DFT results

Crystal; Symmetry; Functional; Unscreened free-electron (Drude) plasma energy [eV]; Lowest bare plasma energy over all polarisations [eV]; First (lowest) plasmon energy [eV]; −ε_1/ε_2 at 633 nm; Solar absorptivity of the opaque material [%]; Light transmittance τ_v of a 10 nm layer [%]
yttrium platinum gold germanide (Y₂Pt₃AuGe₄); P4̄m2; r2SCAN meta-GGA; 5.24; 4.43; 15.56; 0.24; 43; 37